Simulation summary

Crystal  Case  Functional  Remark  E<sub>vac</sub> − E<sub>CBM</sub> [eV]
Zr<sub>4</sub>SSe<sub>7</sub>  2D sheet, +1.5% biaxial strain in its plane  DFT-PBE  -  5.10
GeSb<sub>2</sub>Se<sub>4</sub>  2D sheet  HSE06@PBE  doubtful  5.36